First-principles data

| Formula | Symmetry | System | Functional | Result |
|---|---|---|---|---|
| CdSiN2 | No. 122 | - | LAK | cell volume per atom 12 A^3/atom |
| Mo2RuPtSi2 | No. 14 | periodic 2/2 multilayer | PET-MAD-S 1.6 (machine-learned potential) | formation enthalpy -0.4 eV atom⁻¹ |